Calculated properties

* monoclinic HfO2 [P21/c], Ca on Hf's site next to Si on Hf's site, charge -2: r²SCAN (remark: such values missed their lab check) initial-state O 1s binding-energy shift from the perfect crystal (one atom 1.3 Å from the defect's centre) -0.36 eV, initial-state O 1s binding-energy shift from the perfect crystal (one atom 1.4 Å from the defect's centre) -0.25 eV, initial-state O 1s binding-energy shift from the perfect crystal (one atom 2.4 Å from the defect's centre) 0.14 eV, initial-state O 1s binding-energy shift from the perfect crystal (one atom 2.6 Å from the defect's centre) -0.58 eV, initial-state O 1s binding-energy shift from the perfect crystal (one atom 2.7 Å from the defect's centre) -1.10 eV, initial-state O 1s binding-energy shift from the perfect crystal (one atom 3.0 Å from the defect's centre, the lower in value of 2 sorts there) -0.80 eV
* ZrHfO₄ [Pc], Sr_Hf-V_O pair, polar orthorhombic polymorph, (001) planes occupied alternately by hafnium and zirconium, defect of net charge 0 at the oxygen position 2.04 to 2.13 Å from 2 Hf and 2.17 Å from 1 Zr: r²SCAN (remark: such values missed their lab check) initial-state O 1s binding-energy shift from the perfect crystal (one atom 3.0 Å from the defect's centre) 0.09 eV, initial-state O 1s binding-energy shift from the perfect crystal (one atom 3.1 Å from the defect's centre, the lower in value of 2 sorts there) -0.56 eV, initial-state O 1s binding-energy shift from the perfect crystal (one atom 3.1 Å from the defect's centre, the higher in value of 2 sorts there) 0.48 eV, initial-state O 1s binding-energy shift from the perfect crystal (one atom 3.3 Å from the defect's centre) 0.12 eV, initial-state O 1s binding-energy shift from the perfect crystal (one atom 3.4 Å from the defect's centre, the lower in value of 2 sorts there) -0.38 eV, initial-state O 1s binding-energy shift from the perfect crystal (one atom 3.4 Å from the defect's centre, the higher in value of 2 sorts there) 0.00 eV
* monoclinic ZrO₂ [P2₁/c], Ge_Zr-Nb_Zr pair, defect charge of -1: r²SCAN (remark: such values missed their lab check) initial-state O 1s binding-energy shift from the perfect crystal (one atom 1.1 Å from the defect's centre) 0.04 eV, initial-state O 1s binding-energy shift from the perfect crystal (one atom 2.0 Å from the defect's centre) 0.28 eV, initial-state O 1s binding-energy shift from the perfect crystal (one atom 2.3 Å from the defect's centre) -0.05 eV, initial-state O 1s binding-energy shift from the perfect crystal (one atom 2.5 Å from the defect's centre) -0.05 eV, initial-state O 1s binding-energy shift from the perfect crystal (one atom 2.9 Å from the defect's centre) -0.16 eV, initial-state O 1s binding-energy shift from the perfect crystal (one atom 3.0 Å from the defect's centre, the lower in value of 2 sorts there) -0.63 eV